Simulation summary

With r²SCAN+rVV10, we obtain for the reaction C-C + HBr → C-Br + H-C of one molecule with one C-C bond in amorphous C₉₆H₅₄ (a-C:H, [H] = 36 at.%) (at one 1.55 Å bond picked for a low product, with the attacked C bonded to 1 H and 2 C, and the leaving C to 1 H and 3 C at angles of 103°, 114° and 117° to the bond, in the product) (remark: the glass is a bond-switching model; the molecule splits at another bond first) a net charge on the attacked C by Bader partitioning of -0.02 e, a partial charge (Bader) on the leaving C of 0.03 e, a Bader charge of the bromine from the molecule of -0.05 e and a net atomic charge of the transferred H from Bader analysis of 0.02 e.